GeSi3O8 (space group C2/m) (+1% uniaxial strain along [001]) was studied in rigid-ion Morse (force field), where its volume per atom equals 8.7 Å3/atom. Within PBE+D3(BJ), HfZrSe4 (space group C2/m) is found to have a volume per atom of 24.3 Å3/atom.